{"compound": "tetragonal germanium(IV) oxide", "system": "O-site F, charge +1, no free-carrier scattering, averaged over directions", "method": "HSE06 (partly with r2SCAN force constants) + T-matrix and Boltzmann transport", "remark": "the same calculation in r2SCAN missed its lab check on dopants that give free carriers; the defect's scattering is probably a little low", "concentration of defects at which the phonon thermal conductivity at 300 K falls by 10% [per cm³]": 1.2e+20}